| Compound | Symmetry | System | Functional | Remark | ¹³C Fermi contact term a [MHz] | ¹³C anisotropic hyperfine parameter b (A∥ = a + 2b) [MHz] | Voronoi atomic spin population ρ [electrons] |
|---|---|---|---|---|---|---|---|
| 4H-SiC | P63mc, No. 186 | B–Be complex (B(Si)–Be(Si)), 4H polytype, charge 0, spin 1/2, on the hexagonal site of Si and the hexagonal site of Si, about C1 symmetry, nucleus: C with 4 Si at 1.89 to 1.93 Å, 3.06 Å from the atom with the most spin | DD-PBE0 on HSE06 geometries | the cell is far too small for this state | 2.54 | 3.27 | 0.029 |
| C | Fd-3m | Mg on C's site next to O on C's site, charge +1, spin 3/2, about Cs symmetry, nucleus: C with 3 C at 1.47 to 1.51 Å and 1 Mg at 1.87 Å, 3.27 Å from the atom with the most spin, mean of 2 alike | PBEsol on HSE06 geometries | the ground state is unsure | 12.9 | 15.7 | 0.382 |